Simulation summary

Calculations on Ca₃SbO (No. 221) with DFT-r2SCAN yield a theoretical density of 3.92 g/cm^3, an energy relative to competing phases of 145 meV/atom, an E_coh per atom of 4.13 eV/atom and a D(E_F) of 0.51 per eV per atom.

With DFT-r2SCAN, we obtain for Sr₅In (No. 63) a largest local moment of 0.14 μ_B, a saturation magnetization of 0.04 T and a magnitude of the spin polarisation P at the Fermi energy of 5 %.

With r²SCAN+U, we obtain for KMnO(PO4) (Pna21) (element: O) an energy to create one oxygen vacancy on a crystal facet of 0.88 eV.

Calculations on Mg₂Fe₃Ni₉P₇ (No. 11) with DFT-r2SCAN yield a G-modulus of 64 GPa and a Young's modulus of 169 GPa.

Calculations on Y₅Ru₂Rh₂ (No. 139) with r²SCAN+rVV10 yield a net spin moment of 0.00 Bohr magnetons per atom.

With DFT-r2SCAN, we obtain for a hydrogen interstitial defect in cherepanovite (rhodium monoarsenide) an E_b of one added H atom of -1.27 eV, a relaxation volume of one H interstitial of 5.4 Å³ and a change in total cell magnetisation on addition of one hydrogen atom of 0.00 μ_B.

Calculations on inverse Heusler Fe₂CoSi with DFT-r2SCAN yield a theoretical density of 7.65 g/cm^3, an energy relative to competing phases of 13 meV/atom, an E_coh per atom of 5.00 eV/atom and a D(E_F) of 0.56 per eV per atom.

With DFT-r2SCAN, we obtain for MgPt₂O₄(OH)₂ (No. 176) a volume of 16.2 Å³/atom.

Calculations on LiThCu₄ (No. 216) with DFT-r2SCAN yield an E_form of -0.12 eV/atom.

With r²SCAN+rVV10, we obtain for tetragonal BiOI (P4/nmm) an E_form of -1.10 eV/atom.

With DFT-r2SCAN, we obtain for Nb₇Co₆Au₆Hg₂Sn₇ (No. 38) a volume of 17.9 Å³/atom.

Calculations on Sr4Bi2ScAlO12 (P-1) with r²SCAN+rVV10 yield a net spin moment of 0.00 Bohr magnetons per atom.